First-principles data

1. HgTlO (No. 12): r²SCAN+rVV10 mean Bader atomic volume of thallium 26.7 Å^3, mean Bader atomic volume of mercury 28.1 Å^3, mean Bader atomic volume of oxygen 14.3 Å^3
2. LaIr2In5 (Immm): r²SCAN lightness in the CIE L*a*b* color space 77, colour parameter a* -1, color parameter b* 4, C* value in CIELAB color space 4
3. C15H18N2O4S (No. 2): r²SCAN+rVV10 mean Bader atomic volume of carbon 9.4 Å^3, mean Bader atomic volume of hydrogen 6.0 Å^3, mean Bader atomic volume of oxygen 18.1 Å^3, mean Bader atomic volume of nitrogen 13.0 Å^3, mean Bader atomic volume of sulfur 5.5 Å^3
4. Al2Sr10ClF25 (No. 227): r²SCAN shifted to the HSE06 gap direct optical absorption onset E_onset at 10 μm⁻¹ 9.53 eV, direct contribution to the absorption coefficient at 589 nm 0.00 per μm, maximum theoretical PV efficiency for a 0.5-micrometer-thick absorber (direct absorption only) 0.0 %